First-principles data

Task: estimate the HSE06+D3 result for HfZrS4 (P2/m) (-3% uniaxial strain along [010]).
Answer: calculated bandgap 1.49 eV

Task: estimate the PET-OMat-S (machine-learned potential) result for Ti6GaAs2 (P-62m).
Answer: bulk modulus B0 131 GPa